DFT results

1. diamond cubic silicon [Fd-3m], substitutional gallium atom next to a substitutional gold atom, M<sub>tot</sub> = 1 μ_B at q = +1, M<sub>tot</sub> = 2 μ_B at q = 0: HSE06 (remark: the spin is unsure; such values missed their lab check) luminescence band width at 0 K for capture of an electron by the defect with charge +1 0.09 eV, emission FWHM at 0 K for hole capture in charge state 0 0.07 eV
2. bare rutile TiO2(110), reaction H2 → H* + H* (dissociative adsorption), 1.15 nm² cell: ωB97M-V//r2SCAN+rVV10 (remark: r2SCAN+rVV10 missed its lab check on barriers; a product with both H on O may be much lower; sensitive to the slab's thickness) ΔE‡_rev 0.75 eV
3. hydroxylated monoclinic ZrO<sub>2</sub>(-111) surface (4.5 bridging OH/nm²), Zr atom (in C9H17N2O3Zr; bonded to 2 N and 5 C, and to 2 O of the surface) of the adsorbed product of the step O-Zr(C5H5)(NMe2)2* + O3 → O-Zr(C5H5)(NMe2)(NMeCH2-OOOH)* (earlier: ZrCp(NMe2)3 binds at O-H and loses NMe2 as HNMe2), θ = 0.75 nm⁻²: r2SCAN on r2SCAN+rVV10 geometries (remark: the product may have lower forms) Zr Bader charge (ground state) 2.36 e, Zr Bader charge (core-hole state, incl. hole charge) 2.25 e, adsorbate's uptake of Bader electrons in response to core ionisation (overstates the charge transfer) 0.41
4. sapphire (aluminum oxide), oxygen interstitial next to a silicon atom occupying an aluminum lattice site, charge 0, spin 1/2, about C1 symmetry, nucleus: O with 4 Al at 1.86 to 1.98 Å, 4.04 Å from the atom with the most spin: r2SCAN on HSE06 geometries (remark: this charge is never the stable one; in a test radical the isotropic part was over 25% off the all-electron value) a<sub>iso</sub>(¹⁷O) -21.9 MHz, axial component of the ¹⁷O hyperfine tensor, (A∥ − A<sub>iso</sub>)/2 -5.86 MHz
5. Li-doped Σ5 (310)[001] symmetric tilt grain boundary of bcc Mo, solute swapped for a Mo atom 1.2 Å from the plane of the boundary, one per 0.78 nm² of boundary area: r²SCAN (remark: this method missed its lab check) segregation energy relative to a substitutional site in bulk Mo (negative = favorable segregation) -0.36 eV
6. monolayer of WS2, one impact of a neutral 15 eV Ar atom, incident along the normal, aimed at a point 0.1 Å from the highest W atom, on a line that passes 1.77 Å from S at the top and 1.80 Å from S at the top, slab at 0 K, depths below the host's highest atom, negative above it: r2SCAN molecular dynamics (remark: one trajectory, not a mean) distance between the projectile and the closest atom at time 74.4 fs 2.75 Å, distance between the projectile and the closest atom at time 90.5 fs 2.87 Å, distance between the projectile and the closest atom at time 103.9 fs 3.22 Å, distance between the projectile and the closest atom at time 116.7 fs 3.86 Å
7. reaction Ni(cyclo[CCHCHCHCH])(CH2CHCH2)* → Ni(CH2CHCH2)* + cyclo[CCHCHCHCH]* on Ni-terminated δ-Ni2Si(100) (axes b < a < c): harmonic transition-state theory on r2SCAN+rVV10//rev-vdW-DF2 (remark: the same calculation in rev-vdW-DF2 missed its lab check on barriers; an adsorbate's ring lies on the surface, and has nearly left its metal) log10 k<sub>f</sub>(200 °C) in s⁻¹ 7.8, log10 k<sub>f</sub>(300 °C) in s⁻¹ 8.7, log10 k<sub>f</sub>(400 °C) in s⁻¹ 9.3
8. amorphous GaZnO_x (Ga/Zn = 5/1), O atom (neighbours Ga at 1.83 Å (which has 4 O), Ga at 1.88 Å (4 O), Ga at 1.90 Å (4 O); 3.55 Å from the defect) at an O vacancy with one H 3.9 Å away (charge +1; as H on metal; the missing O was bonded to 3 Ga; the metals nearest to the vacant site are Ga at 1.8 Å, Ga at 2.1 Å, Ga at 2.4 Å, Ga at 2.9 Å and Ga at 3.2 Å): r²SCAN (remark: not checked against measurements; a learned potential made the glass; without the cell's charged background, about 0.2 eV higher per unit of positive charge; with the core hole its sign may differ) initial-state O 1s core-level binding energy shift relative to the O average in the defect-free film 0.56 eV, O 1s binding energy shift in the initial-state approximation, relative to the same atom without the defect 0.86 eV
9. reaction Ni(CH2CHCH2)(Cp)* → Ni(cyclo[CCHCHCHCH])(CH2CHCH2)* + H* on Si-terminated NiSi2(111) precovered with 7.8 Cl per nm², 1.15 nm² surface supercell: r2SCAN+rVV10//rev-vdW-DF2 (remark: the same calculation in rev-vdW-DF2 missed its lab check on clean surfaces' barriers; the surface itself rearranges; the layer rearranges into a higher form than its reference, and a lower one may exist; a lower path may have been missed) activation energy (E<sub>a</sub>) relative to the adsorbed reactant state 2.30 eV, apparent activation energy relative to the gas-phase reactant 1.57 eV
10. gas-phase dissociation Zr(NHtBu)(OMe)3⁻ → Zr(OMe)3⁻ + NHtBu: ωB97M-V//ωB97X-D3(BJ) (remark: not checked against measurements; the ion is at best metastable) 0 K dissociation energy 3.26 eV
11. Al<sub>3</sub>Ni<sub>2</sub> [P-3m1], tin atom occupying a nickel lattice site: r²SCAN net Bader charge of tin -1.49 e, atomic magnetic moment of tin 0 μB, relaxation volume 16.9 Å^3, shortest tin-aluminum distance 2.57 Å, shortest tin-nickel distance 2.69 Å
12. solid C4HF10Sb (SMILES FC(F)(F)[C](F)(F)[SbH][C](F)(F)C(F)(F)F), molecular crystal, sp. gr. P21/c, Z<sub>prim</sub> = 4, one ordered configuration of the disordered crystal: rev-vdW-DF2 (remark: this method missed its lab check on differences between like compounds; melting and decomposition are ignored; this functional's sublimation energies depend on the pseudopotentials) decadic logarithm of the saturation pressure p<sub>sat</sub> in Pa at -100 °C -2.2, decadic logarithm of the saturation pressure p<sub>sat</sub> in Pa at -50 °C 1.8, decadic logarithm of the saturation pressure p<sub>sat</sub> in Pa at 0 °C 4.3, decadic logarithm of the saturation pressure p<sub>sat</sub> in Pa at 25 °C 5.3, equilibrium sublimation temperature at p = 1 Torr 229 K
13. transition state of the gas-phase protolysis Ta((CH3)3CN)(N(CH3)2)3 + N2H4 → Ta((CH3)3CN)(N(CH3)2)2(NH2NH) + HN(CH3)2, on the singlet potential energy surface: ωB97X-D3(BJ) absolute frequency of the imaginary mode 1044 1/cm, Hirshfeld partial charge summed over the first reactant's atoms -0.16 e
14. hafnium [P6<sub>3</sub>/mmc], bound vacancy–fluorine pair, equilibrium vacancies, 1 bar F<sub>2</sub>, compound formation excluded: RPBE on rescaled r2SCAN geometries (remark: not checked against measurements; beyond the dilute limit, so only a formal value) log10 of the fluorine solubility (atoms per host atom) at 100 °C 18.3, log10 of the fluorine solubility (atoms per host atom) at 400 °C 8.7, log10 of the fluorine solubility (atoms per host atom) at 800 °C 4.3
15. amorphous InGaZnO_x (In/Ga/Zn molar ratio 3/2/1), O atom (bonded to 1 In, 1 Ga and 1 Zn; 3.06 Å from the defect) at an O vacancy (charge +2; the missing O was bonded to 1 In, 1 Ga and 1 Zn; nearest metals In at 2.2 Å, Ga at 2.5 Å, Zn at 2.7 Å, Zn at 2.7 Å and In at 3.5 Å): r²SCAN (remark: not checked against measurements; a learned potential made the glass; without the cell's charged background, about 0.2 eV higher per unit of positive charge; with the core hole its sign may differ) initial-state O 1s core-level binding energy shift relative to the O average in the defect-free film -0.44 eV, O 1s binding energy shift in the initial-state approximation, relative to the same atom without the defect 0.14 eV
16. Cl-covered Ru(10-10) at a coverage of 8.7 Cl atoms/nm², starting from the clean surface, reaction 1/2 Cl2(g) → Cl(surface), surface unit cell of 0.92 nm²: RPBE//r2SCAN+rVV10 (remark: r2SCAN+rVV10 missed its lab check; r2SCAN+rVV10's magnetism here may be an artefact) mean differential reaction energy over the range from zero to this coverage -1.78 eV, mean ΔE<sub>rxn</sub> from 6.5 nm⁻² up to this coverage -1.30 eV